Simulation summary

When RbAuF6 [R-3] is calculated with DFT-PBEsol, the static dielectric constant is 5.2.

When H-type lanthanum disilicate (-1.6% [010] uniaxial strain) is calculated with DFT-PBEsol, the static dielectric constant is 14.8.